r2SCAN meta-GGA gives Cs4Li4Se3S in Cm (remark: doubtful: the cell and its end members may not have kept one structure) an energy of mixing from CsLiSe and CsLiS in the Cmcm structure of 0.909 meV/atom.